Q: What does r2SCAN meta-GGA give for Sr2Ru3O8 (space group C2/m, no. 12)?
A: The percent change of axes for 1 percent of volume (a) is 0.53, the percent change of axes for 1 percent of volume (b) is 0.24 and the percent change of axes for 1 percent of volume (c) is 0.22.

Task: estimate the r2SCAN meta-GGA result for HfFeSi (space group Pnma, no. 62).
Answer: percent change of axes for 1 percent of volume (a) 0.31, percent change of axes for 1 percent of volume (b) 0.35 and percent change of axes for 1 percent of volume (c) 0.34

Task: estimate the r²SCAN+rVV10 result for CsGd2Ag3Te5 (space group Cmcm).
Answer: percent change of axes for 1 percent of volume (a) 0.26, percent change of axes for 1 percent of volume (b) 0.38 and percent change of axes for 1 percent of volume (c) 0.35

Q: What does r2SCAN meta-GGA give for anticotunnite Li2O?
A: The percent change of axes for 1 percent of volume (a) is 0.26, the percent change of axes for 1 percent of volume (b) is 0.37 and the percent change of axes for 1 percent of volume (c) is 0.37.